Calculated properties

compound & space group & theory & result \\
\hline
TlKS & P2$_1$/m, No. 11 & r²SCAN+rVV10 & principal component of the electric field gradient at the sulfur site -2.87 ×10²¹ V/m²; sulfur electric field gradient (EFG) asymmetry parameter 0.61; absolute value of the nuclear quadrupole coupling constant of sulfur 4.81 MHz; position of the highest-frequency peak in the sulfur NQR spectrum 2.55 MHz \\
MnZn$_2$SbO$_6$ & P2$_1$/m, No. 11 & r²SCAN+U & principal component of the electric field gradient at the manganese site -3.06 ×10²¹ V/m²; manganese electric field gradient (EFG) asymmetry parameter 0.43; absolute value of the nuclear quadrupole coupling constant of manganese 24.4 MHz; position of the highest-frequency peak in the manganese NQR spectrum 7.09 MHz; principal component of the electric field gradient at the antimony site 17.3 ×10²¹ V/m²; antimony electric field gradient (EFG) asymmetry parameter 0.77 \\
TlGdMnSe3 & Cmcm & r²SCAN+rVV10 & principal component of the electric field gradient at the thallium site 3.51 ×10²¹ V/m²; thallium electric field gradient (EFG) asymmetry parameter 0.33; principal component of the electric field gradient at the gadolinium site 6.95 ×10²¹ V/m²; gadolinium electric field gradient (EFG) asymmetry parameter 0.37; absolute value of the nuclear quadrupole coupling constant of gadolinium 213 MHz; position of the highest-frequency peak in the gadolinium NQR spectrum 109 MHz \\
RuBr$_2$Cl$_2$ & Cmmm, No. 65 & r²SCAN+rVV10 & principal component of the electric field gradient at the ruthenium site 4.98 ×10²¹ V/m²; ruthenium electric field gradient (EFG) asymmetry parameter 0.39; absolute value of the nuclear quadrupole coupling constant of ruthenium 55.4 MHz; position of the highest-frequency peak in the ruthenium NQR spectrum 16.2 MHz; principal component of the electric field gradient at the bromine site -39.4 ×10²¹ V/m²; bromine electric field gradient (EFG) asymmetry parameter 0.29 \\
Pt$_3$Pd$_2$Ti & Cmmm, No. 65 & DFT-r2SCAN & principal component of the electric field gradient at the titanium site 1.00 ×10²¹ V/m²; titanium electric field gradient (EFG) asymmetry parameter 0.43; absolute value of the nuclear quadrupole coupling constant of titanium 5.96 MHz; position of the highest-frequency peak in the titanium NQR spectrum 1.25 MHz; principal component of the electric field gradient at the palladium site -4.55 ×10²¹ V/m²; palladium electric field gradient (EFG) asymmetry parameter 0.07 \\
Fe$_3$V$_3$C & Fd-3m, No. 227 & DFT-r2SCAN & principal component of the electric field gradient at the vanadium site -4.38 ×10²¹ V/m²; vanadium electric field gradient (EFG) asymmetry parameter 0.56; absolute value of the nuclear quadrupole coupling constant of vanadium 5.51 MHz; position of the highest-frequency peak in the vanadium NQR spectrum 1.14 MHz; principal component of the electric field gradient at the carbon site -0.02 ×10²¹ V/m² \\
NiCuSe$_2$ & P-1, No. 2 & DFT-r2SCAN & principal component of the electric field gradient at the copper site 2.95 ×10²¹ V/m²; copper electric field gradient (EFG) asymmetry parameter 0.79; absolute value of the nuclear quadrupole coupling constant of copper 15.7 MHz; position of the highest-frequency peak in the copper NQR spectrum 8.64 MHz; principal component of the electric field gradient at the nickel site -2.78 ×10²¹ V/m²; nickel electric field gradient (EFG) asymmetry parameter 0.97 \\
AgCa$_2$Si & R3m, No. 160 & r²SCAN+rVV10 & principal component of the electric field gradient at the silver site 18.9 ×10²¹ V/m²; silver electric field gradient (EFG) asymmetry parameter 0.00; principal component of the electric field gradient at the silicon site 1.23 ×10²¹ V/m²; silicon electric field gradient (EFG) asymmetry parameter 0.00 \\
Zr2MoRu & P4/mmm & DFT-r2SCAN & principal component of the electric field gradient at the molybdenum site 4.42 ×10²¹ V/m²; molybdenum electric field gradient (EFG) asymmetry parameter 0.00; absolute value of the nuclear quadrupole coupling constant of molybdenum 2.35 MHz; position of the highest-frequency peak in the molybdenum NQR spectrum 0.706 MHz; principal component of the electric field gradient at the ruthenium site -3.37 ×10²¹ V/m²; ruthenium electric field gradient (EFG) asymmetry parameter 0.00 \\
PtPd$_4$Mo & P2/m, No. 10 & DFT-r2SCAN & principal component of the electric field gradient at the molybdenum site -4.09 ×10²¹ V/m²; molybdenum electric field gradient (EFG) asymmetry parameter 0.97; absolute value of the nuclear quadrupole coupling constant of molybdenum 2.18 MHz; position of the highest-frequency peak in the molybdenum NQR spectrum 0.579 MHz \\
AgSbSe$_2$ & C2/c, No. 15 & DFT-r2SCAN & principal component of the electric field gradient at the silver site -1.86 ×10²¹ V/m²; silver electric field gradient (EFG) asymmetry parameter 0.99; principal component of the electric field gradient at the antimony site -15.4 ×10²¹ V/m²; antimony electric field gradient (EFG) asymmetry parameter 0.67; absolute value of the nuclear quadrupole coupling constant of antimony 202 MHz; position of the highest-frequency peak in the antimony NQR spectrum 56.4 MHz \\
Bi$_4$AuMg$_{10}$ & I4/m, No. 87 & r²SCAN+rVV10 & principal component of the electric field gradient at the bismuth site 4.11 ×10²¹ V/m²; bismuth electric field gradient (EFG) asymmetry parameter 0.56; absolute value of the nuclear quadrupole coupling constant of bismuth 41.9 MHz; position of the highest-frequency peak in the bismuth NQR spectrum 6.81 MHz \\
LaBi2Cu2O4S2 & I4/mmm & r²SCAN+rVV10 & principal component of the electric field gradient at the lanthanum site -14.6 ×10²¹ V/m²; lanthanum electric field gradient (EFG) asymmetry parameter 0.00; absolute value of the nuclear quadrupole coupling constant of lanthanum 72.7 MHz; position of the highest-frequency peak in the lanthanum NQR spectrum 15.6 MHz; principal component of the electric field gradient at the bismuth site -19.7 ×10²¹ V/m²; bismuth electric field gradient (EFG) asymmetry parameter 0.00 \\
Ag$_2$TlTeBr$_8$ & P2/m, No. 10 & r²SCAN+rVV10 & principal component of the electric field gradient at the thallium site -18.7 ×10²¹ V/m²; thallium electric field gradient (EFG) asymmetry parameter 0.49; principal component of the electric field gradient at the silver site 2.76 ×10²¹ V/m²; silver electric field gradient (EFG) asymmetry parameter 0.27; principal component of the electric field gradient at the tellurium site 4.46 ×10²¹ V/m²; tellurium electric field gradient (EFG) asymmetry parameter 0.70 \\
GaZnAgF$_6$ & P-31c, No. 163 & DFT-r2SCAN & principal component of the electric field gradient at the silver site -1.16 ×10²¹ V/m²; silver electric field gradient (EFG) asymmetry parameter 0.00; principal component of the electric field gradient at the zinc site 2.01 ×10²¹ V/m²; zinc electric field gradient (EFG) asymmetry parameter 0.00; absolute value of the nuclear quadrupole coupling constant of zinc 5.93 MHz; position of the highest-frequency peak in the zinc NQR spectrum 1.78 MHz \\
Pd$_2$YB$_2$C & I4/mmm, No. 139 & DFT-r2SCAN & principal component of the electric field gradient at the carbon site -2.94 ×10²¹ V/m²; carbon electric field gradient (EFG) asymmetry parameter 0.00 \\
Sc$_5$SiO$_5$ & C2/m, No. 12 & DFT-r2SCAN & principal component of the electric field gradient at the silicon site -0.64 ×10²¹ V/m²; silicon electric field gradient (EFG) asymmetry parameter 0.87 \\
MnNaO$_4$ & P2$_1$/c, No. 14 & DFT-r2SCAN & principal component of the electric field gradient at the sodium site 0.55 ×10²¹ V/m²; sodium electric field gradient (EFG) asymmetry parameter 0.27; absolute value of the nuclear quadrupole coupling constant of sodium 1.38 MHz; position of the highest-frequency peak in the sodium NQR spectrum 0.699 MHz; principal component of the electric field gradient at the manganese site 0.66 ×10²¹ V/m²; manganese electric field gradient (EFG) asymmetry parameter 0.53 \\
scheelite MoRaO$_4$ & - & DFT-r2SCAN & principal component of the electric field gradient at the oxygen site 1.95 ×10²¹ V/m²; oxygen electric field gradient (EFG) asymmetry parameter 0.29; absolute value of the nuclear quadrupole coupling constant of oxygen 1.21 MHz; position of the highest-frequency peak in the oxygen NQR spectrum 0.357 MHz \\
C$_8$H$_{18}$N$_2$O$_9$ & P2/c, No. 13 & r²SCAN+rVV10 & principal component of the electric field gradient at the nitrogen site 2.62 ×10²¹ V/m²; nitrogen electric field gradient (EFG) asymmetry parameter 0.27; absolute value of the nuclear quadrupole coupling constant of nitrogen 1.29 MHz; position of the highest-frequency peak in the nitrogen NQR spectrum 1.06 MHz \\
Ir$_2$CaSrN$_2$ & P-4m2, No. 115 & DFT-r2SCAN & principal component of the electric field gradient at the strontium site -3.93 ×10²¹ V/m²; strontium electric field gradient (EFG) asymmetry parameter 0.00; absolute value of the nuclear quadrupole coupling constant of strontium 29.0 MHz; position of the highest-frequency peak in the strontium NQR spectrum 4.84 MHz; principal component of the electric field gradient at the calcium site -0.39 ×10²¹ V/m²; calcium electric field gradient (EFG) asymmetry parameter 0.00 \\
ZrTi5Sn3 & P63/mcm & DFT-r2SCAN & principal component of the electric field gradient at the zirconium site 4.83 ×10²¹ V/m²; zirconium electric field gradient (EFG) asymmetry parameter 0.00; absolute value of the nuclear quadrupole coupling constant of zirconium 20.5 MHz; position of the highest-frequency peak in the zirconium NQR spectrum 6.16 MHz; principal component of the electric field gradient at the tin site -5.07 ×10²¹ V/m²; tin electric field gradient (EFG) asymmetry parameter 0.45 \\
Al$_3$Ca$_4$Si & Pmm2, No. 25 & DFT-r2SCAN & principal component of the electric field gradient at the silicon site 0.76 ×10²¹ V/m²; silicon electric field gradient (EFG) asymmetry parameter 0.90 \\
InZn$_2$Ca$_3$ & Cmmm, No. 65 & DFT-r2SCAN & principal component of the electric field gradient at the zinc site -0.95 ×10²¹ V/m²; zinc electric field gradient (EFG) asymmetry parameter 0.04; absolute value of the nuclear quadrupole coupling constant of zinc 2.79 MHz; position of the highest-frequency peak in the zinc NQR spectrum 0.837 MHz; principal component of the electric field gradient at the indium site 3.71 ×10²¹ V/m²; indium electric field gradient (EFG) asymmetry parameter 0.18 \\